First-principles data

Crystal; System; Method; Equilibrium length of the newly formed Ge-O bond in the optimized product structure [angstrom]; Equilibrium length of the newly formed Ge-H bond in the optimized product structure [angstrom]
H-terminated Ge(111) with one H per top-layer Ge atom; etch step (*Ge)3GeBr + H2O(g) → (*Ge)2GeBr(OH) + *GeH (H2O breaking the Ge-Ge back bond), surface area of 1.25 nm² per cell; r2SCAN+rVV10; 1.81; 1.56